Rb<sub>4</sub>TeHI in #107
functional: PBEsol
mean electron mass: 0.48 electron masses

TlIO<sub>3</sub> in #160
functional: PET-OMAD-S (machine-learned potential)
volume: 17.5 Å³ per atom

TaNb<sub>3</sub>Ni<sub>2</sub> intermetallic in #38
functional: PBEsol
density of states within about 0.4 eV of the Fermi level: 0.850 states/eV per atom
shear modulus (Hill average): 67.23 GPa
Young's modulus (Hill average): 181.7 GPa
highest zone-centre vibration of the computed cell: 256.0 cm⁻¹
energy of mixing from Ta2Ni and Nb2Ni in the Fmmm structure: -0.899 meV/atom
Poisson's ratio (Hill average): 0.351

EuAg<sub>3</sub>Ga intermetallic in #107
functional: PBEsol+U
density of states within about 0.2 eV of the Fermi level: 0.464 states/eV per atom
spin polarisation near the Fermi level: 13.46 %
largest spin moment on one atom: 6.752 μB

VMoSSe3 in P3m1
functional: rVV10
net moment: 0.16 μB per atom

fluorite CaF<sub>2</sub>, +2% strain along [110], no Poisson relaxation
functional: r2SCAN+D4
static permittivity: 7.5
measured: unstrained CaF2 (fluorite, Fm-3m): static permittivity = 6.8 (298 K, colourless)

indium gallium phosphide InGa<sub>6</sub>P<sub>7</sub> in #119
functional: HISS
calculated band gap: 2.48 eV

Ba<sub>2</sub>Bi<sub>2</sub>O<sub>2</sub>Se<sub>3</sub> in #12
functional: PBEsol
mean electronic relative permittivity: 9.371
long-wavelength refractive index (mean over directions): 3.061